According to TASK, Ti on Ga's site near the interface of amorphous Al2O3 on β-Ga2O3(-201) (2.3 Å into the β-Ga2O3 from interface 1) (remark: one site in one model) has a transition level above valence band of β-Ga2O3 (+1/0) of 3.30 eV.